compound & theory & volume [Å³ per atom] \\
\hline
CsCl-type ScAl & hybrid DFT (HSE06) & 19.1 \\